First-principles data

S-decorated O vacancy near the interface of amorphous SiO2 on amorphous InGaZnO4 (interface model 2), 2.3 Å into the a-InGaZnO4 from interface 1 | HISS (remark: one site in one model; includes a wider rearrangement of the stack; the same calculation in HSE06 missed its lab check) | +2/0 trap level above the valence band edge of amorphous InGaZnO4: 1.93 eV
an O vacancy with added 2 H near the interface of amorphous Al2O3 on amorphous InGaZnO4, 2.0 Å into the amorphous Al2O3 from interface 2 | TASK (remark: one site in one model; the passivant doesn't stay bonded at the defect; includes a wider rearrangement of the stack; an unsure charge correction; its depth differs with its charge; the same calculation in HSE06 missed its lab check) | +4/+2 trap level above the valence band edge of amorphous InGaZnO4: 1.67 eV